First-principles data

We ran r2SCAN, of the electrons alone, at long wavelengths on ordered Mg0.25Hg0.75Te in P-43m and found that its n_max − n_min is 0.000 and its n is 3.271. When LiSr3Tl in Cmcm is calculated with PBEsol, the incompressibility is 19 GPa. We ran Meep, on r2SCAN on SrNi2P4 in Fddd and found that its WGP extinction ratio at 193 nm is 25.5 dB and its WGP transmission T (λ = 193 nm) is 28 %. When a (321)-oriented Ba2AuBi surface in Fm-3m is calculated with r2SCAN+rVV10, the surface energy is 0.63 J m⁻². When the (113) surface of Mg3NiSi3 in C2/m (no spin) is calculated with r2SCAN, the workfunction is 4.13 eV. We ran PBEsol on La3CoGa10 in Immm and found that its density is 7.01 g/cc, its E_compound − E_competing phases is 11 meV per atom and its D(E_F) is 0.44 per eV per atom. When a (112)-oriented Ni4Zn3Ge surface in I4/mmm (NSP calculation) is calculated with r2SCAN, the surface energy is 1.62 J m⁻². We ran r2SCAN on NbMo in Pm-3m and found that its shear modulus G is 77 GPa and its E is 207 GPa. We ran r2SCAN with spin-orbit coupling on chalcopyrite silver aluminum selenide and found that its spin-orbit split-off energy Δ_SO (r2SCAN) is 0.192 eV, its spin splitting at the top of the valence band with the r2SCAN meta-GGA is 30 meV, its r2SCAN k-linear spin-splitting coefficient at the VBM is 0.35 eV Å, its proportion of Rashba-type spin texture at the VB edge calculated with r²SCAN is 0.00 % and its fraction of the valence-band-edge spin texture along a single axis (r2SCAN) is 50 %. When zircon-type terbium arsenate is calculated with r2SCAN, the shear modulus G is 59 GPa and the E is 156 GPa. When V3C in P6322 is calculated with G0W0 from r2SCAN, the excited-electron lifetime at 2 eV from one-shot GW is 3.9 fs, the hot-electron inelastic mean free path at 2 eV calculated with G0W0 is 0.7 nm, the hot-electron inelastic mean free path at 5 eV calculated with G0W0 is 0.2 nm, the hot-hole lifetime at 2 eV (G0W0) is 4.0 fs and the hot-hole inelastic mean free path λ_h at 2 eV from one-shot GW is 0.5 nm. We ran a fit to the RPA's screening (on r2SCAN's bands) on AgMg2InTe4 in I-42m and found that its inverse screening radius is 1.11 Å⁻¹. When MgZr2Cu in P4mm is calculated with r2SCAN, the density is 5.63 g/cc, the E_compound − E_competing phases is 33 meV per atom, the cohesive energy E_c is 4.32 eV per atom and the D(E_F) is 0.48 per eV per atom. When BiZn2VO6 in Pnma is calculated with r2SCAN+rVV10, the density is 6.24 g/cc, the E_compound − E_competing phases is 21 meV per atom and the cohesive energy E_c is 4.74 eV per atom. When Cu2HgSnTe2S2 in C2 is calculated with r2SCAN+rVV10, the density is 6.33 g/cc, the E_compound − E_competing phases is 53 meV per atom, the cohesive energy E_c is 3.21 eV per atom and the D(E_F) is 0.00 per eV per atom. When ordered MgTe0.75S0.25 in P-43m is calculated with r2SCAN+rVV10, the computed band gap is 2.53 eV. When a (10-11)-oriented Li3MgZn surface in R3m is calculated with r2SCAN, the surface energy is 0.61 J m⁻². When MgBe13 in Fm-3c is calculated with r2SCAN, the density is 1.83 g/cc, the E_compound − E_competing phases is 1 meV per atom, the cohesive energy E_c is 3.65 eV per atom and the D(E_F) is 0.10 per eV per atom. Experiment gives it a density of 1.79 g/cm³ (298 K). We ran r2SCANh, of the electrons alone, at long wavelengths on SrGa2O4 (strontium gallate) in P63 and found that its n_max − n_min is 0.036 and its n is 1.752. When Ta2Se3 in P21/m is calculated with r2SCAN, the density is 9.77 g/cc, the E_compound − E_competing phases is 19 meV per atom, the cohesive energy E_c is 5.55 eV per atom and the D(E_F) is 0.38 per eV per atom. Measurements on it find a density of 10.04 g/cm³ (Mo2S3 type, X-ray density, X-ray diffraction). When CsNbN2 in Fd-3m is calculated with G0W0 from r2SCAN (with r2SCAN's spin-orbit coupling added), the computed direct QP gap (G₀W₀+SOC) is 2.68 eV and the computed difference between the direct and fundamental band gaps (G0W0+SOC) is 0.00 eV. When LaAgO2 in R-3m is calculated with HSE06, the computed smallest direct band-gap energy E_g,dir is 4.29 eV, the computed E_g (with SOC) is 4.17 eV, the density is 5.96 g/cc and the E_compound − E_competing phases is -23 meV per atom. When Ac3AlS6 in Cmc21 is calculated with a photodiode's simulation (drift-diffusion, with HSE06's gap and AMSET on r2SCAN's bands), the bandwidth-efficiency product (BEP) is 0.00 GHz. When Nb3B2 in P4/mbm is calculated with r2SCAN, from the optical spectrum, the Drude plasma frequency is 4.69 eV. We ran r2SCAN on Li4IrO4 in I4/m and found that its V/N is 10.4 Å3/atom. When a (101)-oriented Rb2OsO2F4 surface in I4/mmm is calculated with r2SCAN+rVV10, the E_vac − E_VBM is 5.28 eV. When wurtz-stannite Cu2FeSiS4 is calculated with r2SCAN, the attenuation length at a wavelength of 30.4 nm from time-dependent DFT is 56.5 nm, the attenuation length at a wavelength of 58.4 nm from time-dependent DFT is 14.3 nm, the reflectivity at 30.4 nm (TDDFT) is 0.28 % and the reflectivity at 58.4 nm (TDDFT) is 11.0 %. When the (01-15) surface of In3Te2 in R-3m is calculated with r2SCAN, the workfunction is 4.33 eV. When CoRuSe4 in P21/c is calculated with r2SCAN, the highest magnetic moment on any atom is 1.20 μB, the magnetic polarization J is 0.11 T, the magnitude of the spin polarization at the Fermi level is 97 % and the ferromagnetic stabilization energy relative to the lowest competing magnetic order is 13 meV per magnetic atom. We ran strained cells' stresses (r2SCAN) on Sr4ZrN4 in P-1 and found that its longitudinal modulus C_L as entered in AMSET is 114 GPa. We ran r2SCAN+rVV10 on a (103)-oriented CaY2O2 surface in I4/mmm and found that its surface energy is 0.78 J m⁻². When Sc4PtAl in F-43m is calculated with r2SCAN, the E_form is -0.70 eV per atom.